{"compound": "orthorhombic Mg2Zn2TeSe3", "space_group": "#42", "system": "-0.75% (001) biaxial strain", "method": "PBE+D3(BJ)", "effective mass of electrons [m₀]": 0.14}